Simulation summary

formula & symmetry & method & remark & direct-transition absorption onset at α = 1 × 10⁴ cm⁻¹ [eV] & calculated excess of the optical onset over the energy gap [eV] & direct-transition absorption onset at α = 10 × 10⁴ cm⁻¹ [eV] & direct absorption coefficient at 589 nm [per μm] & ideal PCE at 0.5 μm absorber thickness (direct transitions only) [%] \\
\hline
Sr2CeUO6 & P21/c & r2SCAN+U shifted to the HSE06 gap & - & 3.23 & 0.41 & 6.31 & 0.00 & 1.4 \\
RbPrSe2 & R-3m & r2SCAN+rVV10 shifted to the HSE06 gap & 4f levels left out & 3.22 & 0.57 & 3.33 & 0.00 & 2.1 \\
RbNa2I3 & Immm & r2SCAN+rVV10 shifted to the HSE06 gap & - & 4.63 & 0.19 & 5.37 & 0.00 & 0.0 \\
LiAl(CN$_{2}$)$_{2}$ & Pbcn, No. 60 & r2SCAN shifted to the HSE06 gap & - & 5.33 & 0.49 & 6.04 & 0.00 & 0.0 \\
NdTa$_{3}$O$_{9}$ & P2$_{1}$/m, No. 11 & r2SCAN shifted to the HSE06 gap & 4f levels left out & 5.01 & 0.20 & 5.15 & 0.00 & 0.0 \\
Mg(HSeO$_{3}$)$_{2}$·4H$_{2}$O & C2/c, No. 15 & r2SCAN+rVV10 shifted to the HSE06 gap & - & 6.54 & 0.02 & 6.61 & 0.00 & 0.0 \\
(H$_{3}$O)C$_{2}$O$_{2}$Cl$_{3}$·5H$_{2}$O & P$\bar{1}$, No. 2 & r2SCAN+rVV10 shifted to the HSE06 gap & - & 6.35 & 0.04 & 6.87 & 0.00 & 0.0 \\
Ca(AsF$_{6}$)(BF$_{4}$) & Pnma, No. 62 & r2SCAN shifted to the HSE06 gap & - & 8.60 & 0.66 & 9.03 & 0.00 & 0.0 \\
SrAc$_{2}$HfO$_{6}$ & R3, No. 146 & r2SCAN shifted to the HSE06 gap & - & 5.58 & 0.33 & 6.31 & 0.00 & 0.0 \\
Ba$_{2}$Zn$_{7}$F$_{18}$ & P$\bar{1}$, No. 2 & r2SCAN shifted to the HSE06 gap & - & 7.62 & 0.88 & 8.43 & 0.00 & 0.0 \\
ZnTi(BO3)2 & P21/c & r2SCAN shifted to the HSE06 gap & - & 4.50 & 0.11 & 4.66 & 0.00 & 0.0 \\
Ba3Al4O9 & P-1 & r2SCAN shifted to the HSE06 gap & - & 5.99 & 0.57 & 6.81 & 0.00 & 0.0 \\
C16H18Br2N2NiO2S4 & P-1 & r2SCAN+rVV10 shifted to the HSE06 gap & - & 3.67 & 0.73 & 4.31 & 0.00 & 1.2 \\
KTe$_{2}$F$_{9}$ & P$\bar{1}$, No. 2 & r2SCAN+rVV10 shifted to the HSE06 gap & - & 6.18 & 0.03 & 6.20 & 0.00 & 0.0 \\
C$_{8}$H$_{12}$ClN$_{3}$O & P$\bar{1}$, No. 2 & r2SCAN+rVV10 shifted to the HSE06 gap & - & 4.73 & 0.08 & 4.75 & 0.00 & 0.0 \\
Li4CrPaO6 & C2 & r2SCAN+U shifted to the HSE06 gap & - & 4.83 & 0.14 & 5.94 & 0.00 & 0.0 \\
AlSnTaO$_{6}$ & P$\bar{3}$1c, No. 163 & r2SCAN shifted to the HSE06 gap & - & 5.14 & 0.77 & 5.38 & 0.00 & 0.0 \\
Ba$_{2}$HfO$_{4}$ & Pbam, No. 55 & r2SCAN shifted to the HSE06 gap & - & 4.78 & 0.37 & 5.73 & 0.00 & 0.0 \\
Fr$_{3}$PuF$_{7}$ & Cm, No. 8 & r2SCAN shifted to the HSE06 gap & - & 6.12 & 2.19 & 6.62 & 0.00 & 0.0 \\
C$_{2}$H$_{18}$MgN$_{2}$O$_{12}$S$_{2}$ & P$\bar{1}$, No. 2 & r2SCAN+rVV10 shifted to the HSE06 gap & - & 8.41 & 0.86 & 9.31 & 0.00 & 0.0 \\
CdCoF$_{6}$ & R$\bar{3}$, No. 148 & r2SCAN+U shifted to the HSE06 gap & - & 3.79 & 0.11 & 4.31 & 0.00 & 0.2 \\
C$_{18}$H$_{16}$N$_{14}$O$_{2}$Zn & P$\bar{1}$, No. 2 & r2SCAN+rVV10 shifted to the HSE06 gap & - & 4.04 & 0.04 & 4.14 & 0.00 & 0.0 \\
Li$_{4}$GaRuO$_{6}$ & C2, No. 5 & r2SCAN shifted to the HSE06 gap & - & 2.89 & 0.09 & 3.07 & 0.00 & 5.7 \\
BaY$_{2}$MgO$_{5}$ & Immm, No. 71 & r2SCAN shifted to the HSE06 gap & - & 5.09 & 0.61 & 5.77 & 0.00 & 0.0 \\
Li$_{2}$IrAgH$_{6}$ & P$\bar{3}$m1, No. 164 & r2SCAN shifted to the HSE06 gap & - & 3.82 & 0.78 & 4.81 & 0.00 & 0.2 \\
inverse trirutile Cr2WO6 & P42/mnm & r2SCAN+U shifted to the HSE06 gap & - & 3.41 & 0.57 & 3.54 & 0.00 & 2.1 \\
C8H17NSSi & P-1 & r2SCAN+rVV10 shifted to the HSE06 gap & - & 4.00 & 0.12 & 4.65 & 0.00 & 0.0 \\
Fe$_{4}$OF$_{6}$ & C2/c, No. 15 & r2SCAN+U shifted to the HSE06 gap & - & 4.03 & 0.94 & 5.44 & 0.00 & 0.2 \\
C$_{18}$H$_{18}$O$_{4}$ & P$\bar{1}$, No. 2 & r2SCAN+rVV10 shifted to the HSE06 gap & - & 4.03 & 0.13 & 4.03 & 0.00 & 0.0 \\
NaTl2GdF6 & I4/m & r2SCAN shifted to the HSE06 gap & - & 5.40 & 0.06 & 5.74 & 0.00 & 0.0 \\
CaLuGaO4 & Pnma & r2SCAN shifted to the HSE06 gap & - & 5.23 & 0.05 & 6.47 & 0.00 & 0.0 \\
C12H12N4NiO4 & Fddd & r2SCAN+rVV10 shifted to the HSE06 gap & - & 3.92 & 0.26 & 4.94 & 0.00 & 0.2 \\